First-principles data

FeNiB2 (100) in Pmn21, 9.2 Å film; PBEsol (remark: doubtful); work function: 5.18 eV
Ni (111) in Fm-3m, 8.0 Å film; CHGNet 0.3.0 (machine-learned potential); surface energy: 1.72 J/m2; vs measured: Ni (Fm-3m): mean surface energy 1.94 J/m² (at melting point, in vacuum, zero creep)
MoAg (010) in P21/m, 6.1 Å film; r²SCAN+SOC; density of states within about 0.2 eV of the Fermi level: 0.788 states/eV per atom
Au2P3 in C2/m, Ag substituting for Au (2-fold site), 1 in 12; PBEsol; substitution energy: 0.30 eV
TaWS2Se2 in P3m1; PBE; density of states within about 0.4 eV of the Fermi level: 0.348 states/eV per atom
Os2P2NCl in Pc, (010) surface, 5.6 Å film; HSE06; electron affinity: 4.67 eV
W2Mo (10-10) in P-3m1, 3.8 Å film; LDA; mean distance to the nearest neighbour: 2.460 Å; distance between the film's outermost nuclei: 2.229 Å; shortest distance between two atoms: 2.358 Å
PdPtSbI (11-20) in P3m1, 4.2 Å film; PET-OMAD-S (machine-learned potential); surface energy: 0.37 J/m2
LaB6 (111) in Pm-3m, 7.2 Å film; PW91 (remark: doubtful: it includes the strain energy of another functional's geometry); surface energy: 1.57 J/m2
NiS in Fm-3m; r²SCAN (remark: doubtful: it includes the strain energy of another functional's geometry); formation energy: -0.33 eV/atom; vs measured: NiS (millerite, R3m): formation enthalpy -84.868 kJ/mol (298.15 K)
2H-ZnSe, iodine atom occupying a selenium lattice site, 1 in 18; optB86b-vdW; calculated widest gap near the Fermi level: 1.267 eV; calculated gap between filled and empty levels: 0.000 eV; vs measured: undoped ZnSe (wurtzite, P63mc): band gap 2.83 eV (300 K)
ordered TaSi0.5Ge0.5 in Imm2, gallium atom occupying a silicon lattice site, 1 in 8; r²SCAN; density of states within about 0.4 eV of the Fermi level: 0.355 states/eV per atom
InGaZnO4 (11-20) in R3m, 6.6 Å film; PBEsol+D3(BJ); electron affinity: 4.69 eV
YSc4N5 in C2/m; PET-OMat-S (machine-learned potential); volume: 12.2 Å³/atom
Ta3Mo3Al2C4 in P3m1; PW91; density of states within about 0.4 eV of the Fermi level: 0.494 states/eV per atom
Sb2AsNF in C2/m; PET-MAD-S 1.6 (machine-learned potential); formation energy: -0.35 eV/atom
CuZnS2 in P-4m2, neutral zinc on the copper site, 32-atom cell, from the pure elements; PET-OMAD-S (machine-learned potential); formation energy: -1.21 eV
Cu6SeS5 in P3m1, neutral S vacancy (site 1 of 5), 36-atom cell; r²SCAN; density of states within about 0.4 eV of the Fermi level: 0.382 states/eV per atom
ordered W0.5Mo0.5Se0.5Te1.5 in P3m1, neutral selenium on the tungsten site, 24-atom cell; r²SCAN (remark: doubtful); net spin moment of the cell: 0.251 μB; largest spin moment on one atom: 0.423 μB
ordered Hf0.5Ti0.5SeTe in Pm; r²SCAN+D3(BJ); formation energy: -1.16 eV/atom
FeAlO2Cl2 in Pmm2, sheet, 2 layers; rev-vdW-DF2 (remark: not the ground state); mean distance to the nearest neighbour: 2.039 Å; height between the outermost atoms: 12.96 Å; mean spacing of the layers: 7.839 Å
MnV3Al2B4 in Cm; PBEsol; density of states within about 0.4 eV of the Fermi level: 0.699 states/eV per atom; energy of mixing from Mn2AlB2 and V2AlB2 in the Cmmm structure: -6.113 meV/atom
TaW in Cmmm; PBE; formation energy: -0.06 eV/atom
NbTaSi2 in Pmm2, Pb substituting for Ta, 1 in 8; PBEsol; substitution energy: 3.46 eV